Calculated properties

* Si on C's site near the interface of nitrided SiO2 on the polar faces of 4H-SiC, 3.1 Å into the 4H-SiC from interface 2, the C face, (000-1), of 4H-SiC against nitrided SiO2, at a site bonded to 4 Si: HISS (remark: one site in one model; not converged with the cell's size; a broken-symmetry spin state; the same calculation in HSE06 missed its lab check) spacing of the (q/q−1) and (q+1/q) charge transition levels, U_eff = ε(q/q−1) − ε(q+1/q), at q = +1 0.40 eV